Calculations on V8Pt (I4/mmm, No. 139) with optB88-vdW yield a density of states N(E) averaged over approximately E_F ± 0.2 eV of 1.006 states/eV per atom.
Calculations on the (100) surface of TaPt2Ni (Pmmn) (6.6 Å film) with SG4 (remark: doubtful: it includes the strain energy of another functional's geometry) yield a specific surface energy of 2.4 J m-2.
Calculations on Ru9Ir (P-6m2, No. 187) with HSE06 yield a G_H of 228.0 GPa, a Young's modulus (Voigt–Reuss–Hill average) of 567.7 GPa, a C11 of 676.2 GPa, a C12 of 221.8 GPa, a C13 of 196.1 GPa and a C33 of 764.0 GPa.
With optB88-vdW, we obtain for a phosphorus-for-oxygen substitution (PO) in rutile SnO2 (6.25% P doping) a net spin magnetisation per cell of 0.996 Bohr magnetons and a maximum site-projected spin moment of 0.377 Bohr magnetons.
With r2SCAN, we obtain for the neutral potassium vacancy (VK) in K2HfTaO6 (Fm-3m, No. 225) (40-atom host supercell, chemical potentials taken from the elemental phases) a defect formation energy of 5.2 eV.
With PET-MAD-S 1.6+D3(BJ) (machine-learned potential), we obtain for Hf5SSe8Te (Cm, No. 8) a bulk elastic modulus of 31 GPa.
Calculations on an YMn4Si2(110) slab (Cmmm, No. 65) (14.7 Å thin film) with optB88-vdW yield an electron work function of 4.9 eV.
Calculations on a Ti4Nb3(110) slab (I4/mmm, No. 139) (11.5 Å thin film) with r2SCAN+D3(BJ) yield a calculated bandgap of 0.0 eV.
With HISS, we obtain for Lu4Sc2IrO12 (P1, No. 1) a total magnetic moment per atom of 0.2 μB per atom.
Calculations on a neutral Au-on-Te antisite defect (next to 1 Au) in monoclinic BaLaAuTe3 (P21/m) (24-atom cell, from the pure elements) with PBEsol+D3 (remark: doubtful: it includes the strain energy of another functional's geometry) yield a defect formation energy of 2.7 eV.
Calculations on a (110) film of BaCa2Mg (about 12 Å thick (on the ordered crystal's own axes)) with HSE06 yield a density of states N(E) averaged over approximately E_F ± 0.2 eV of 1.022 states/eV per atom.
Calculations on a boron-for-oxygen substitution (BO) in cubic MgO2 (3.12% B doping) with vdW-DF-cx yield a net spin magnetisation per cell of 1 Bohr magnetons and a maximum site-projected spin moment of 0.137 Bohr magnetons.